## Ti2MnSe4S2 (C2/m)
r2SCAN results
remark: doubtful: it includes the strain energy of another functional's geometry
ΔE_mix vs. C2/m Ti2MnSe6 and C2/m Ti2MnS6: -2.383 meV atom⁻¹